r²SCAN predicts that 193Ir Mössbauer spectroscopy of LaEuIr2B2N2 (space group P4mm) has an Ir isomer shift relative to Ir metal of 0.69 mm/s.